a shorted capacitor of tetragonal (P4mm) PbZr0.5Ti0.5O3 (001) between TiC(001) electrodes, 16 cation planes thick, ending in (Zr,Ti)O2 below and PbO above, ordered alloy, rock-salt TiC strained to fit the film, abrupt single-domain model, polarized away from the top interface, planes counted from the interface that the polarization points away from
functional: r2SCAN+rVV10
remark: not checked against measurements; the electrode is strained by up to 7.7%
polar cation–anion offset (out of plane, cation plane no. 13): 0.40 Å
polar cation–anion offset (out of plane, cation plane no. 14): 0.29 Å
polar cation–anion offset (out of plane, cation plane no. 15): 0.46 Å
polar cation–anion offset (out of plane, cation plane no. 16): 0.17 Å